DFT results

amorphous form of InGaZnO₄, Ga atom (bonded to 4 O; 3.60 Å from the defect) at an O vacancy holding one H (charge -1; as H on metal; the missing O was bonded to 1 Ga and 3 Zn; nearest metals Zn at 1.8 Å, Zn at 1.9 Å, Zn at 2.0 Å, Ga at 3.0 Å and In at 3.3 Å) by HSE06 on r2SCAN geometries (remark: such values missed their lab check; a learned potential made the glass; it may ionize in a larger cell; metals trap two of the electrons, and in HSE06 such forms are almost never as stable as charge +1) -> nuclear quadrupole coupling constant C_Q of ⁷¹Ga 19.3 MHz
amorphous form of Ga₂O₃, Ga atom (neighbours O at 1.87, 1.88 and 1.97 Å; H at 1.57 Å; nearest metal Ga at 3.07 Å; 1.57 Å from the defect) at interstitial H (charge -1; as H on metal; nearest metals Ga at 1.6 Å, Ga at 2.2 Å, Ga at 2.5 Å, Ga at 2.6 Å and Ga at 3.2 Å) by DFT-r2SCAN (remark: such values missed their lab check; a learned potential made the glass; usually not the lowest form at this charge; includes a lasting rearrangement of the glass) -> nuclear quadrupole coupling constant C_Q of ⁷¹Ga 24.6 MHz, EFG tensor asymmetry 0.07
amorphous In-Ga-Zn oxide (In:Ga:Zn = 1:4:1), Ga atom (bonded to 5 O at 1.84 to 2.04 Å), defect-free, quenched sample 1 by DFT-r2SCAN (remark: such values missed their lab check; a learned potential made the glass) -> nuclear quadrupole coupling constant C_Q of ⁷¹Ga 24.0 MHz, EFG tensor asymmetry 0.48
amorphous oxide with a metal composition of In:Ga:Zn = 1:2:1, Ga atom (bonded to 4 O at 1.80 to 1.87 Å), pristine structure from quench run 4 by r2SCAN with semicore states (remark: such values missed their lab check; a learned potential made the glass) -> nuclear quadrupole coupling constant C_Q of ⁷¹Ga 12.8 MHz
a-In-Ga-O (cation ratio In:Ga = 3:1), Ga atom (bonded to 5 O; to 4 O without the defect; 2.86 Å from the defect) at interstitial H (charge -1; as a hydroxyl; nearest metals In at 2.6 Å, In at 2.6 Å, In at 2.7 Å, Ga at 2.8 Å and Ga at 2.9 Å) by HSE06 on r2SCAN geometries (remark: such values missed their lab check; a learned potential made the glass; it may ionize in a larger cell; metals trap two of the electrons, and in HSE06 such forms are almost never as stable as charge +1) -> nuclear quadrupole coupling constant C_Q of ⁷¹Ga -14.2 MHz
amorphous oxide with a metal composition of In:Ga:Zn = 3:1:2, Ga atom (bonded to 4 O; 3.50 Å from the defect) at an O vacancy holding one H (charge -1; as H on metal; the missing O was bonded to 4 In; nearest metals In at 1.9 Å, In at 2.0 Å, In at 2.3 Å, In at 2.3 Å and Ga at 3.5 Å) by DFT-r2SCAN (remark: such values missed their lab check; a learned potential made the glass; metals trap two of the electrons, and in HSE06 such forms are almost never as stable as charge +1) -> nuclear quadrupole coupling constant C_Q of ⁷¹Ga 11.8 MHz, EFG tensor asymmetry 0.78
a-Ga-Zn-O (cation ratio Ga:Zn = 5:1), Ga atom (bonded to 5 O; to 4 O without the defect; 3.09 Å from the defect) at interstitial H (charge +1; as a hydroxyl; nearest metals Ga at 2.3 Å, Ga at 2.4 Å, Ga at 2.5 Å, Ga at 2.5 Å and Ga at 3.1 Å) by DFT-r2SCAN (remark: such values missed their lab check; a learned potential made the glass) -> nuclear quadrupole coupling constant C_Q of ⁷¹Ga 9.4 MHz, EFG tensor asymmetry 0.66
amorphous In-Ga-Zn oxide (In:Ga:Zn = 2:1:1), Ga atom (bonded to 4 O; 3.69 Å from the defect) at interstitial H (charge -1; as H on metal; nearest metals Ga at 1.7 Å, Ga at 1.7 Å, Ga at 2.8 Å, Ga at 3.1 Å and Zn at 3.3 Å) by HSE06 on r2SCAN geometries (remark: such values missed their lab check; a learned potential made the glass; usually not the lowest form at this charge) -> nuclear quadrupole coupling constant C_Q of ⁷¹Ga -17.6 MHz
amorphous In-Ga-Zn oxide (In:Ga:Zn = 3:2:1), Ga atom (bonded to 4 O; 3.97 Å from the defect) at interstitial H (charge +1; as a hydroxyl; nearest metals Ga at 2.4 Å, Zn at 2.5 Å, Ga at 3.1 Å, In at 3.2 Å and Zn at 3.7 Å) by LAK on r2SCAN geometries (remark: such values missed their lab check; a learned potential made the glass) -> nuclear quadrupole coupling constant C_Q of ⁷¹Ga -12.8 MHz
a-In-Ga-O (cation ratio In:Ga = 1:2), Ga atom (bonded to 4 O at 1.81 to 1.86 Å), pristine structure from quench run 1 by LAK on r2SCAN geometries (remark: such values missed their lab check; a learned potential made the glass) -> nuclear quadrupole coupling constant C_Q of ⁷¹Ga 11.5 MHz
amorphous oxide with a metal composition of In:Ga:Zn = 1:3:6, Ga atom (bonded to 4 O; to 5 O without the defect; 3.36 Å from the defect) at interstitial H (charge +1; as a hydroxyl; nearest metals Zn at 2.4 Å, Ga at 2.5 Å, Zn at 2.6 Å, Zn at 2.8 Å and Zn at 2.9 Å) by HSE06 on r2SCAN geometries (remark: such values missed their lab check; a learned potential made the glass; the sign means little, as η is near 1) -> nuclear quadrupole coupling constant C_Q of ⁷¹Ga 11.9 MHz
a-In-Ga-O (cation ratio In:Ga = 1:1), Ga atom (bonded to 5 O; 3.48 Å from the defect) at an O vacancy holding two H (charge 0; as two H on metals; the missing O was bonded to 1 In and 2 Ga; nearest metals Ga at 1.9 Å, Ga at 2.0 Å, In at 2.2 Å, In at 3.2 Å and Ga at 3.2 Å) by DFT-r2SCAN (remark: such values missed their lab check; a learned potential made the glass) -> nuclear quadrupole coupling constant C_Q of ⁷¹Ga -24.9 MHz, EFG tensor asymmetry 0.40